Task: estimate the HSE06 on r2SCAN geometries result for an H atom (neighbours Ga at 1.61 Å (which has 3 O), Zn at 1.91 Å (2 O); nearest O at 2.81 and 2.85 Å) at an O vacancy holding two H (charge 0; as two H on metals; the missing O was bonded to 1 In, 1 Ga and 1 Zn; nearest metals Ga at 1.7 Å, Zn at 1.8 Å, In at 2.7 Å, Zn at 2.8 Å and In at 3.5 Å) in InGaZnO$_4$ (amorphous, low density, 5.24 g/cm³) (remark: such values missed their lab check, which had only other elements; a learned potential made the glass).
Answer: nuclear quadrupole coupling constant C_Q of ²H 0.065 MHz and asymmetry parameter η of the electric field gradient tensor 0.34